DFT results

compound  space group  case  functional  remark  result  experiment
ZrS2  Pbca  -  DFT (r2SCAN)  -  volume 20.1 Å³ per atom  -
hexagonal ordered Si0.5Sn0.5  P-6m2  at 1.5 GPa  SCAN0  -  calculated band gap 1.44 eV  -
cubic Hf2RuCu  Fm-3m  -  hybrid DFT (HSE06)  -  lowest optical phonon at the zone centre (negative if imaginary) 121.2 cm⁻¹  -
Ca2Pt5AuAl4  Cmmm  +1.5% uniaxial strain along [001], other dimensions held  WC  doubtful  density of states within about 0.4 eV of the Fermi level 0.323 states/eV per atom; energy relative to the unstrained cell 3.450 meV/atom  -
monoclinic Pb4Br4I3Cl  Cm  -  r²SCAN+rVV10  doubtful: the cell and its end members may not have kept one structure  energy of mixing from PbBrI and PbBrCl in the P21/m structure 15.69 meV/atom  -
monoclinic Ti2TaW5  C2/m  -  EAM (force field)  without LO-TO splitting  top optical phonon 291 cm⁻¹  -
rhombohedral YZrPSe  R3m  -  hybrid DFT (HSE06)  -  density of states within about 0.2 eV of the Fermi level 0.207 states/eV per atom; mean Fermi velocity 4.024 10⁵ m/s  -
SnSiO4  Cmmm  +1% biaxial strain in the (010) plane  DFT (PBEsol)  -  volume 10.1 Å³ per atom  -
orthorhombic Ta2VB4  Immm  -  hybrid DFT (HSE06)  -  bulk modulus 305 GPa  -
tetragonal SrCd2Ga2  I4/mmm  -  WC  -  density of states within about 0.2 eV of the Fermi level 0.364 states/eV per atom  -
tetragonal MgLaPt  P4/nmm  -  MACE-MPA-0 (machine-learned potential)  -  bulk modulus 60 GPa  -
orthorhombic TaVGa2  Amm2  (001) plane strained biaxially by +1.6%, remaining dimensions unchanged  DFT (r2SCAN)  without LO-TO splitting  top optical phonon 294 cm⁻¹  -
common salt  -  (110) plane strained biaxially by +1.6%  DFT (r2SCAN)  -  density 2.180 g/cm³; mean distance to the nearest neighbour 2.801 Å; shortest distance from Cl to its first shell of neighbours 2.801 Å; longest distance from Cl to its first shell of neighbours 2.838 Å; strain normal to the (110) plane -1.014 %  unstrained NaCl (Fm-3m): density = 2.165 g/cm³ (printed as relative density)
rhombohedral MgVN2  R-3m  -  DFT (PBEsol)  without LO-TO splitting  top optical phonon 713 cm⁻¹  -
cubic La2InCu  Fm-3m  -  hybrid DFT (HSE06)  -  bulk modulus 49 GPa  -
monoclinic Mg2HgI6  C2/m  -  hybrid DFT (HSE06)  doubtful: it includes the strain energy of another functional's geometry  energy of formation -0.98 eV per atom  -